{"compound": "Ru(cyclo-CH2CHCHCHCHCH)(C6H6)* → Ru(C6H6)* + cyclo-CH2CHCHCHCHCH* on Ru(10-15)", "method": "r²SCAN+rVV10//rev-vdW-DF2", "remark": "the same calculation in rev-vdW-DF2 missed its lab check", "activation barrier from the adsorbed reactant [eV]": 0.54}